Simulation summary

YFe2Co2 (I4/mmm); r²SCAN; magnetization M: 1.5 μB/atom
Nb3SeBr7 (No. 156); r²SCAN; magnetization M: 0.0 μB/atom
aluminium orthoborate (No. 12); r²SCAN; magnetization M: 0.0 μB/atom
CrAlCl6 (No. 146); r2SCAN+U (remark: the magnetic order is undecided); magnetization M: 0.4 μB/atom
Th2PtSi3 (C2221); r²SCAN; magnetization M: 0.0 μB/atom
AgBaF6 (No. 12); r²SCAN; magnetization M: 0.0 μB/atom
Ni2Lu4C5 (No. 25); r²SCAN; magnetization M: 0.0 μB/atom
Li2ICl (P3m1); r²SCAN; magnetization M: 0.0 μB/atom